DFT results

| crystal | space group | system | functional | remark | E_f [eV/atom] |
|---|---|---|---|---|---|
| rhombohedral CsI3In | R-3, #148 | - | r2SCAN meta-GGA | - | -1.24 |
| monoclinic C7Cl5N | Pc, #7 | - | r2SCAN+rVV10 | - | 0.08 |
| monoclinic Al4As3Ga2N3 | Cm, #8 | - | r2SCAN meta-GGA | - | -0.61 |
| MnFe4 | C2/m | - | GGA-PBEsol | - | 0.04 |
| tetragonal LaNi2S4 | I41/a, #88 | FM ordering | GGA-PBEsol | - | -0.95 |
| hexagonal Al3Nb2Pt | P63/mmc, #194 | - | rev-vdW-DF2 | doubtful: it includes the strain energy of another functional's geometry | -0.68 |
| rhombohedral FMoTe2 | R-3m, #166 | - | GGA-PBEsol | - | -0.43 |
| orthorhombic HfInZr4 | Cmmm, #65 | - | PET-MAD-S 1.6 (machine-learned potential) | - | -0.14 |